At the rev-vdW-DF2 level, N2O/(2×1)-O/Mo(110) with half a monolayer of threefold-site O (coverage 0.89 per nm², reacted: split into N2 (on Mo) and O (on Mo), 1 N-O bond opened) (remark: not checked against measurements; other products may be lower) shows a ΔE_ads, reactive, from the gas phase (exothermic < 0) of -4.30 eV. At the optB88-vdW//rev-vdW-DF2 level, Ni(tmeda)Cl2 adsorbed on Ni(111) (tmeda: tetramethylethylenediamine) (remark: the same calculation in rev-vdW-DF2 missed its lab check; some starts fell apart, so it may be short-lived) shows an adsorption energy (negative values indicate binding) of -2.35 eV and a ΔEf (vs. Ni(s), CH4(g), NH3(g), HCl(g), H2(g)) of 2.53 eV. At the rev-vdW-DF2 level, H2O adsorbed on the Ru(0001) surface with 1.9 preadsorbed EtCp ligands per nm² (A = 1.59 nm²) shows a shortest adsorbate-to-substrate O–Ru bond distance of 2.36 Å and a d(O–H) in the adsorbate of 0.98 Å. According to HSE06, chromium incorporated on the gallium sublattice (Cr_Ga) in GaN (charge 0, spin 3/2, about C1 symmetry, nucleus: Ga with 4 N at 1.94 to 1.95 Å, 3.21 Å from the atom with the most spin) (remark: the isotropic part lacks core polarization) has a smallest-magnitude principal value of the ⁶⁹Ga hyperfine tensor of 28.0 MHz, a ⁶⁹Ga A-tensor eigenvalue of intermediate magnitude of 28.6 MHz and a gallium-69 hyperfine parameter along the principal axis of strongest coupling of 32.7 MHz. At the r2SCAN level, the hydrogen–nitrogen complex (H_i–N_O) in monoclinic ZrO2 in P21/c (charge 0, at a 3-fold site of O, C1 symmetry, local vibrational mode: the 2nd highest of 2, a bend or wag of H across its bond to N) shows a fraction of the mode's kinetic energy localized on the defect's H atom of 0.79 and a fraction of the mode's kinetic energy localized on the defect's N atom of 0.15. According to PBEsol on rescaled r2SCAN geometries, C bound to the Si vacancy in IrSi in Pnma (carbon with 4 Ir in its first coordination shell) (remark: not checked against measurements) has a binding energy of interstitial carbon to the vacancy excluding ZPE (positive for attraction) of 2.04 eV and a zero-point-corrected vacancy binding energy E_bind of interstitial C (ZPE from r2SCAN, positive when binding is favorable) of 2.06 eV. According to r2SCAN + T-matrix and Boltzmann transport, a magnesium interstitial (Mg_i) in AlAs (BTE-RTA, T = 300 K, q = +2, n_def = 1e20 cm⁻³, carrier-phonon scattering not included) (remark: this method missed its lab check on dopants that give free carriers; the defect's scattering is probably a little low) has a 50% accumulation frequency of the lattice thermal conductivity of 1.8 THz and a phonon mean free path (MFP) at which cumulative κ reaches 50% of the total of 450 nm. At the r2SCAN-D4/SMD//B3LYP-D4 level, the aqueous cleavage of the Sc-O bond of ScF2(H2O)-OSc(OH)2(H2O) (a cluster model of Sc2O3) by F⁻ (3 further explicit waters, etchant at 1 mol/L, a path on which the metal first binds the new group) (remark: this method missed its lab check; includes the metal's uptake of water; the metal may hold too few waters; forms with a further bridge, which can be much lower, were left out) shows a ΔG(separated reactants → reactant complex) at 25 °C of -63.7 kJ mol⁻¹, a G(TS1) − G(separated reactants) for Sc–F formation at 25 °C of -42.3 kJ mol⁻¹, a G_rel of the intermediate after coordination of a new non-water ligand to the metal and before bond cleavage (25 °C, reference: separated reactants) of -98.1 kJ mol⁻¹, a ΔG_TS2 relative to the free reactants (Sc-O breaking, T = 25 °C) of -50.5 kJ mol⁻¹ and a ΔG(separated reactants → product complex) at 25 °C of -66.6 kJ mol⁻¹.